First-principles data

| compound | system | functional | remark | result |
|---|---|---|---|---|
| unsupported (100) nanosheet comprising 6 cationic layers of orthorhombic Pca21-ZrO2 | top and bottom surfaces each with 2 adsorbed H2O per 26 Å² cell, polar direction c | r2SCAN+rVV10 | not checked against measurements | mean nearest-neighbor cation–anion distance in cation layer 1 from the surface (two-face average) 2.141 Å; mean nearest-neighbor cation–anion distance in cation layer 2 from the surface (two-face average) 2.144 Å; mean nearest-neighbor cation–anion distance in cation layer 3 from the surface (two-face average) 2.145 Å |
| the aqueous cleavage of the Si-Si bond of Si(SiH3)F2-SiH3 (a cluster model of silicon) by HF | 4 further explicit waters, etchant at 1 mol/L, associative path | PBE0-D3(BJ)/SMD//B3LYP-D4 | this method missed its lab check; the change with temperature is unreliable | log10 k (Eyring, per bond, k in s⁻¹, 80 °C, 1 M etchant) 0.5 |